DFT results

C (carbon) (space group Fd3̄m), Alᵢ, defect charge +2, spin moment 1 μB, phonon-electron scattering not included
functional: r2SCAN + T-matrix and Boltzmann transport
remark: this method missed its lab check on dopants that give free carriers; leaves out scattering by the defect's spin or reorientation
defect concentration for a 10% reduction in lattice thermal conductivity at 300 K: 1.3e+18 cm^-3
defect concentration for a 50% reduction in lattice thermal conductivity at 300 K: 1.6e+19 cm^-3

4H-silicon carbide, Zn_Si, 4H phase, Si h-site, charge q = 0, 2 unpaired spins, isotropic average
functional: r2SCAN + T-matrix and Boltzmann transport
remark: this method missed its lab check; leaves out scattering by the defect's spin or reorientation; rough, as its electronic state depends on the k-points
defect concentration for a 10% reduction in lattice thermal conductivity at 300 K: 2.2e+18 cm^-3
defect concentration for a 50% reduction in lattice thermal conductivity at 300 K: 5.3e+19 cm^-3

bixbyite indium(III) oxide (space group Ia3̄), B_In, boron shifted to an interstitial-like position next to the vacated C2 indium site, uncharged defect
functional: HSE06 (partly with r2SCAN force constants) + T-matrix and Boltzmann transport
remark: the same calculation in r2SCAN missed its lab check
defect concentration for a 10% reduction in lattice thermal conductivity at 300 K: 1.7e+19 cm^-3
defect concentration for a 50% reduction in lattice thermal conductivity at 300 K: 3.2e+20 cm^-3

ZnInGaO4 (space group R3m), Be on Ga's site, ordered model, charge -1, no free-carrier scattering, averaged over directions
functional: HSE06 (partly with r2SCAN force constants) + T-matrix and Boltzmann transport
remark: the same calculation in r2SCAN missed its lab check on dopants that give free carriers; the defect's scattering is probably a little low; the real, disordered material conducts heat much less well
defect concentration for a 10% reduction in lattice thermal conductivity at 300 K: 6.2e+19 cm^-3

w-aluminum nitride, Znᵢ, direction-averaged value for charge-neutral defects
functional: PBEsol (partly with r2SCAN force constants) + T-matrix and Boltzmann transport
remark: the same calculation in r2SCAN missed its lab check
defect concentration for a 10% reduction in lattice thermal conductivity at 300 K: 2.8e+18 cm^-3
defect concentration for a 50% reduction in lattice thermal conductivity at 300 K: 3.8e+19 cm^-3

cubic boron arsenide, Zr_B, charge state +1, off-center Zr, free-carrier scattering neglected
functional: PBEsol (partly with r2SCAN force constants) + T-matrix and Boltzmann transport
remark: the same calculation in r2SCAN missed its lab check on dopants that give free carriers; from a small supercell, whose images affect the defect strongly
defect concentration for a 10% reduction in lattice thermal conductivity at 300 K: 3.4e+17 cm^-3
defect concentration for a 50% reduction in lattice thermal conductivity at 300 K: 3.5e+18 cm^-3

alpha-Al2O3 (space group R-3c), interstitial As, charge +3, no free-carrier scattering, averaged over directions
functional: PBEsol (partly with r2SCAN force constants) + T-matrix and Boltzmann transport
remark: the same calculation in r2SCAN missed its lab check on dopants that give free carriers; the defect's scattering is probably a little low
defect concentration for a 10% reduction in lattice thermal conductivity at 300 K: 1.6e+19 cm^-3
defect concentration for a 50% reduction in lattice thermal conductivity at 300 K: 2.6e+20 cm^-3

zinc-blende GaP (space group F-43m), B on P's site, charge -2, no free-carrier scattering
functional: PBEsol (partly with r2SCAN force constants) + T-matrix and Boltzmann transport
remark: the same calculation in r2SCAN missed its lab check on dopants that give free carriers; the defect's scattering is probably a little low
defect concentration for a 10% reduction in lattice thermal conductivity at 300 K: 2.9e+19 cm^-3
defect concentration for a 50% reduction in lattice thermal conductivity at 300 K: 4.8e+20 cm^-3